Computed values

Q: What does r²SCAN+U give for CeNiNpO6 (space group P-31c)?
A: The magnitude of the Ni spin magnetic moment with spin-orbit coupling is 1.67 Bohr magnetons, the magnitude of the Np spin magnetic moment with spin-orbit coupling is 0.95 Bohr magnetons and the total spin magnetic moment with spin-orbit coupling is 1.05 μB per formula unit.

Q: What does r2SCAN give for monoclinic Zr2CoSb (space group P2_1/m)?
A: The magnitude of the Co spin magnetic moment with spin-orbit coupling is 1.22 Bohr magnetons.

Task: estimate the r²SCAN+U result for triclinic Li2AgPuCl8 (space group P-1).
Answer: magnitude of the Ag spin magnetic moment with spin-orbit coupling 0.33 Bohr magnetons and magnitude of the Pu spin magnetic moment with spin-orbit coupling 3.68 Bohr magnetons

Q: What does r²SCAN+rVV10 give for Na3Pu3SbSe8 (space group R-3m)?
A: The magnitude of the Pu spin magnetic moment with spin-orbit coupling is 4.43 Bohr magnetons and the total spin magnetic moment with spin-orbit coupling is 13.56 μB per formula unit.

Task: estimate the r²SCAN+rVV10 result for rhombohedral Ag3NpCl8 (space group R-3m).
Answer: magnitude of the Np spin magnetic moment with spin-orbit coupling 2.67 Bohr magnetons

Task: estimate the r2SCAN result for Ta2Mn4Al3C3 (space group C2/c).
Answer: magnitude of the Mn spin magnetic moment with spin-orbit coupling 2.15 Bohr magnetons

Q: What does r²SCAN+rVV10 give for orthorhombic BaAm2S4 (space group Pnma)?
A: The magnitude of the Am spin magnetic moment with spin-orbit coupling is 5.64 Bohr magnetons and the total spin magnetic moment with spin-orbit coupling is 11.69 μB per formula unit.

Q: What does r²SCAN+rVV10 give for TlPuSe4 (space group P4/nbm)?
A: The magnitude of the Pu spin magnetic moment with spin-orbit coupling is 4.62 Bohr magnetons.